{"compound": "quartz (silicon(IV) oxide)", "space_group": "P3221, trigonal", "system": "Tc_Si center, M_tot = 3 μ_B at q = 0, M_tot = 4 μ_B at q = -1", "method": "HSE06", "remark": "such values missed their lab check", "relaxation energy (charge 0, from the geometry of charge -1) [eV]": 1.61, "Huang Rhys factor (charge 0, from the geometry of charge -1)": 67, "effective phonon energy (charge 0, along the 0/-1 configuration coordinate) [meV]": 20, "relaxation energy (charge -1, from the geometry of charge 0) [eV]": 1.56, "Huang Rhys factor (charge -1, from the geometry of charge 0)": 52, "effective phonon energy (charge -1, along the 0/-1 configuration coordinate) [meV]": 25}
{"compound": "monoclinic hafnium(IV) oxide", "space_group": "P21/c, monoclinic", "system": "Cu_i–Ba_Hf pair, charge 0, spin 1/2, about C1 symmetry, nucleus: O with 1 Cu at 1.90 Å, 2 Hf at 2.02 to 2.13 Å and 1 Ba at 2.46 Å, 1.9 Å from the atom with the most spin", "method": "r2SCAN on HSE06 geometries", "remark": "in a test radical the isotropic part was over 25% off the all-electron value", "isotropic ¹⁷O hyperfine coupling a [MHz]": -43.3, "axial ¹⁷O hyperfine coupling b (A∥ = a + 2b) [MHz]": -17.4}